| compound | symmetry | system | method | remark | energy of formation [eV] |
|---|---|---|---|---|---|
| Ti₄BTe₂ | I4/m | neutral B interstitial, 28-atom supercell, elemental reference states | PET-OMAD-S (machine-learned potential) | - | 0.43 |
| Zr3SSe4Te | P3m1 | neutral Te-on-Se antisite (site 3 of 4), 36-atom cell, from the pure elements | HSE06+D3(BJ) | doubtful: it includes the strain energy of another functional's geometry | 0.70 |
| La₃Pt₂ | R-3 | neutral La vacancy defect (5-fold site), supercell of 30 atoms, under lanthanum-rich conditions | DFT (r2SCAN) | doubtful: a label or description may not fit the structure that was computed | 0.69 |
| Sn3GeO8 | Cm | neutral O vacancy (site 5 of 8), 36-atom cell, from the pure elements | MACE-MPA-0 (machine-learned potential) | - | 3.78 |
| CeCr₂CSi₂ | P4/mmm | neutral Ce vacancy defect, 24-atom supercell, elemental reference states | rMS-RPBEl | doubtful: it includes the strain energy of another functional's geometry | 4.68 |
| Al₅BN₃As₃ | P3m1 | neutral Al vacancy defect (site 5 of 5), 48-atom supercell, elemental reference states | hybrid DFT (HSE06) | doubtful: it includes the strain energy of another functional's geometry | 0.21 |
| Ca₃Au₈Sn₃ | P-1 | neutral Au vacancy defect (10-fold site), 28-atom supercell, elemental reference states | DFT (r2SCAN) | - | 0.66 |
| Sc₂PtSn | P2₁/m | neutral Pt-on-Sn antisite defect, 32-atom supercell, elemental reference states | hybrid DFT (HSE06) | doubtful: it includes the strain energy of another functional's geometry | -0.48 |